Computed values

rVV10 gives triclinic In2AsPSe8 in P1 a lowest optical phonon frequency at Γ (imaginary shown as negative) of 34.32 cm-1.
PET-OMat-S (machine-learned potential) predicts that tetragonal InCuAu2 in I4/mmm has a heat of formation of -0.09 eV per atom.
DFT-PBEsol predicts that WMoO6 in R3m (+2% uniaxial strain along [0001], other dimensions held) has a theoretical energy gap of 1.92 eV.
DFT-PBEsol predicts that triclinic AuKSe2O8 in P-1 has a heat of formation of -0.76 eV per atom.